compound & space group & theory & remark & net magnetization [μ_B/atom] \\
\hline
K3Sb4O10(BO3) & P-1, #2 & r²SCAN & - & 0.00 \\
CaNdAlO4 & I4mm & r²SCAN & 4f moments left out & 0.00 \\
ScHf2Se6 & P-31m, #162 & r2SCAN+rVV10 & - & 0.00 \\
In2ZrS4Cl2 & P-3m1, #164 & HSE06+D3 & - & 0.00 \\